Calculated properties

Crystal  Space group  Case  Functional  Result
BeMgS₃Zn  Pmn2₁  -  r2SCAN+rVV10  volume 17.2 Å3/atom
BaMgPb  P4/nmm  -  r²SCAN  formation energy per atom -0.65 eV per atom
NiO₆SnZr  P2₁2₁2₁  -  r2SCAN+U+rVV10  formation energy per atom -2.11 eV per atom
Ga₂HfTe₅  Cmcm  no spin  r2SCAN+rVV10  formation energy per atom -0.55 eV per atom